Calculated properties

Task: estimate the DFT (PBEsol) result for SnMoO5 (space group #38) (under an applied pressure of 10 GPa).
Answer: cell length a 3.746 Å, b-axis lattice constant 3.727 Å, c lattice constant 13.22 Å, D_calc 5.301 g/cc, ⟨dNN⟩ 1.867 Å and shortest Sn–neighbor distance in the first coordination shell 1.911 Å

Task: estimate the DFT (PBEsol) result for BaPd2P2 (space group #123).
Answer: cell length a 4.220 Å, c lattice constant 5.612 Å, D_calc 6.849 g/cc, ⟨dNN⟩ 2.616 Å and shortest Pd–X distance (X any atom) 2.431 Å
When BaPd2P2 (P4/mmm) is measured, a = 4.256, c = 5.647 Å (CeMg2Si2 type, powder).

Q: What does r2SCAN meta-GGA give for Ca7La (space group #187) (-1% biaxial strain parallel to (0001))?
A: The cell length a is 7.764 Å, the c lattice constant is 6.418 Å, the D_calc is 2.079 g/cc, the ⟨dNN⟩ is 3.858 Å, the shortest La–neighbor distance in the first coordination shell is 3.882 Å and the longest La bond length in the first coordination shell is 3.894 Å.

Task: estimate the DFT (PBEsol) result for Sn7Si9 (space group #160) (-1.5% biaxial strain parallel to (0001)).
Answer: cell length a 4.117 Å, c lattice constant 83.07 Å, D_calc 4.427 g/cc, ⟨dNN⟩ 2.475 Å, shortest Sn–neighbor distance in the first coordination shell 2.550 Å and longest Sn bond length in the first coordination shell 2.819 Å

Task: estimate the DFT (PBEsol) result for Ni2PAs (space group #38) (uniaxial strain ∥ [010]: +4.5%).
Answer: cell length a 4.857 Å, b-axis lattice constant 3.652 Å, c lattice constant 17.85 Å, D_calc 7.025 g/cc, ⟨dNN⟩ 2.323 Å and shortest P–neighbor distance in the first coordination shell 2.265 Å

Q: What does r2SCAN meta-GGA give for Ca3Ga8 (space group #71) (+2% biaxial strain parallel to (001))?
A: The cell length a is 4.352 Å, the b-axis lattice constant is 4.380 Å, the c lattice constant is 25.25 Å, the D_calc is 4.679 g/cc, the ⟨dNN⟩ is 2.711 Å and the shortest Ca–neighbor distance in the first coordination shell is 3.241 Å.

Task: estimate the DFT (PBEsol) result for FeCoPtNi (space group #47) (+2% biaxial strain parallel to (001)).
Answer: cell length a 3.663 Å, b-axis lattice constant 3.687 Å, c lattice constant 3.621 Å, D_calc 12.51 g/cc, ⟨dNN⟩ 2.575 Å and shortest Fe–neighbor distance in the first coordination shell 2.575 Å

Q: What does DFT (PBEsol) give for Cd4HgSe2Te3 (space group #44) (+0.5% biaxial strain parallel to (100))?
A: The cell length a is 4.482 Å, the b-axis lattice constant is 4.527 Å, the c lattice constant is 31.51 Å, the D_calc is 6.187 g/cc, the ⟨dNN⟩ is 2.736 Å and the shortest Hg–neighbor distance in the first coordination shell is 2.809 Å.

Task: estimate the DFT (PBEsol) result for Ti5Nb (space group #25).
Answer: cell length a 2.775 Å, b-axis lattice constant 4.555 Å, c lattice constant 7.897 Å, D_calc 5.527 g/cc and ⟨dNN⟩ 2.675 Å

Task: estimate the r2SCAN meta-GGA result for PtNi3Si4 (space group Pm) (+1.5% biaxial strain in the (001) plane).
Answer: cell length a 5.314 Å, b-axis lattice constant 3.452 Å, c lattice constant 5.641 Å, D_calc 7.759 g/cc, ⟨dNN⟩ 2.308 Å and shortest Pt–neighbor distance in the first coordination shell 2.378 Å

Task: estimate the DFT (PBE) result for La2RuVO6 (space group #123) (under an applied pressure of 2.5 GPa).
Answer: cell length a 3.978 Å, c lattice constant 7.660 Å, D_calc 7.204 g/cc, ⟨dNN⟩ 2.098 Å, shortest La–neighbor distance in the first coordination shell 2.734 Å and longest La bond length in the first coordination shell 2.814 Å

Task: estimate the DFT (PBEsol) result for GeBiSbSe4 (space group I-4m2) (at 6 GPa).
Answer: cell length a 5.561 Å, c lattice constant 10.90 Å, D_calc 7.087 g/cc, ⟨dNN⟩ 2.713 Å, shortest Se–neighbor distance in the first coordination shell 2.621 Å and longest Se bond length in the first coordination shell 2.842 Å